DFT results

At the r²SCAN molecular dynamics level, the recoil ejection of H2O from the surface of bare amorphous InGaZnO4 plus 6.0 HCl/nm² (single 2.936 eV recoil event, entire H2O fragment knocked perpendicularly away from the surface, initially held by 1 O–Ga bond with its O atom 1.87 Å lower than the highest atom, lateral cell area 1.16 nm², 0 K) (remark: may be off, as the trajectory didn't conserve energy well; a learned potential made the glass) shows a force on the H2O group directed back towards the surface at 140.8 fs of -0.09 eV/Å, a force on the H2O group directed back towards the surface at 169.3 fs of 0.01 eV/Å and a force on the H2O group directed back towards the surface at 197.8 fs of -0.02 eV/Å.

At the r²SCAN molecular dynamics level, the recoil ejection of H2O from the surface of α-cristobalite SiO2(101) slab with F coverage 4.9 nm⁻² and 1.2 nm⁻² of additional HF (E_recoil = 0.2623 eV applied to H2O as a whole along the outward surface normal, no covalent bond to the surface, O 0.46 Å below the topmost atom, 1.63 nm² surface cell, 0 K, one trajectory) (remark: may be off, as the trajectory didn't conserve energy well) shows a force on the H2O group directed back towards the surface at 31.3 fs of 0.07 eV/Å, a force on the H2O group directed back towards the surface at 62.8 fs of 0.06 eV/Å, a force on the H2O group directed back towards the surface at 97.3 fs of 0.03 eV/Å, a force on the H2O group directed back towards the surface at 133.3 fs of 0.01 eV/Å and a force on the H2O group directed back towards the surface at 169.3 fs of 0.03 eV/Å.